First-principles data

Task: estimate the DFT-r2SCAN result for tetragonal ZrTiN$_2$ (P4/mmm) (at 1.5 GPa).
Answer: density of states within about 0.2 eV of the Fermi level 0.417 states/eV per atom and mean Fermi velocity 7.281 10⁵ m/s

Task: estimate the DFT (LDA) result for trigonal TiMoCN (P3m1) (+1% uniaxial strain along [0001], other dimensions held).
Answer: density of states within about 0.2 eV of the Fermi level 0.896 states/eV per atom and mean Fermi velocity 2.567 10⁵ m/s

Q: What does LAK give for Cr2Fe2C (P4/mmm) (-1% uniaxial strain along [001]) (remark: doubtful: the average over energy may be far from the value at the Fermi level itself, and can even change the other way)?
A: The density of states within about 0.2 eV of the Fermi level is 0.789 states/eV per atom.

Q: What does GFN1-xTB (tight binding) give for trigonal Si$_3$CGe$_2$ (P3m1) (at 4 GPa)?
A: The density of states within about 0.2 eV of the Fermi level is 0.103 states/eV per atom.

Q: What does SCAN give for C15 ScAl$_2$ (Fd$\bar{3}$m)?
A: The density of states within about 0.2 eV of the Fermi level is 0.571 states/eV per atom.

Q: What does DFT-PBEsol give for a sheet of CoSb2Se4?
A: The density of states within about 0.2 eV of the Fermi level is 0.435 states/eV per atom, the spin polarisation near the Fermi level is 59.42 % and the largest spin moment on one atom is 0.910 μB.

Q: What does DFT (LDA) give for orthorhombic HfSi$_3$C$_2$Ge$_2$ (Amm2) (at 10 GPa)?
A: The density of states within about 0.2 eV of the Fermi level is 0.188 states/eV per atom.

Task: estimate the DFT-r2SCAN result for tetragonal NiCuAl$_2$ (P4/mmm) (-4.5% biaxial strain in the (110) plane, other dimensions held).
Answer: density of states within about 0.2 eV of the Fermi level 0.213 states/eV per atom and mean Fermi velocity 9.536 10⁵ m/s

Q: What does DFT-PBEsol give for orthorhombic Pd$_2$Au (Immm) (+4.5% shear strain between [100] and [010])?
A: The density of states within about 0.2 eV of the Fermi level is 1.317 states/eV per atom, the energy relative to the unstrained cell is 7.699 meV/atom and the shear stress is 3.586 GPa.

Q: What does DFT-PBEsol give for hexagonal ZrMoN$_2$ (P$\bar{6}$m2)?
A: The density of states within about 0.2 eV of the Fermi level is 0.408 states/eV per atom and the mean Fermi velocity is 4.678 10⁵ m/s.

Q: What does AM05 give for HfZrTi2Si4 (Pm) (remark: doubtful: the k-mesh, or the interpolation on it, may be too coarse)?
A: The density of states within about 0.2 eV of the Fermi level is 0.291 states/eV per atom.

Task: estimate the DFT-PBEsol result for hexagonal LaY$_2$ (P$\bar{6}$m2).
Answer: density of states within about 0.2 eV of the Fermi level 1.822 states/eV per atom

Q: What does DFT-PBE give for tetragonal BaIn$_4$Si$_3$ (P4/mmm) (+1.6% uniaxial strain along [100])?
A: The density of states within about 0.2 eV of the Fermi level is 0.477 states/eV per atom, the energy relative to the unstrained cell is 0.302 meV/atom and the uniaxial stress, positive in tension is 0.201 GPa.

Task: estimate the SCAN result for tetragonal MnCoNi$_6$ (P4/mmm).
Answer: density of states within about 0.2 eV of the Fermi level 0.603 states/eV per atom, spin polarisation near the Fermi level -47.54 % and largest spin moment on one atom 3.512 μB

Q: What does DFT-PBEsol give for monoclinic Sb$_4$Bi$_3$Br$_3$ (C2/m) (at 4 GPa) (remark: doubtful)?
A: The density of states within about 0.2 eV of the Fermi level is 0.377 states/eV per atom.

Task: estimate the r²SCAN+rVV10 result for hexagonal WBiBr (P$\bar{6}$m2).
Answer: density of states within about 0.2 eV of the Fermi level 0.686 states/eV per atom